Calculated properties

Calculations on titanium on the zirconium site (next to 4 Hf and 8 Zr) in MgHfZr6 (space group P4/mmm, #123) (1 in 24) with PBEsol yield an average DOS within approximately ±0.4 eV of the Fermi level of 1.191 states/eV per atom.
Calculations on cadmium on the gallium site (site 3 of 4) in CaNi4Ga8 (space group C2/m, #12) (1 in 16) with r2SCAN yield an average DOS within approximately ±0.4 eV of the Fermi level of 0.360 states/eV per atom.
Calculations on vanadium on the niobium site (site 3 of 6) in Nb14WPt (space group Cmmm, #65) (1 in 28) with HSE03 yield an average DOS within approximately ±0.4 eV of the Fermi level of 0.897 states/eV per atom.
Calculations on Al substituting for Si (next to 3 C and 1 Ge) in SnSi3C2Ge2 (space group P3m1) (1 in 12) with r2SCAN yield an average DOS within approximately ±0.4 eV of the Fermi level of 0.072 states/eV per atom.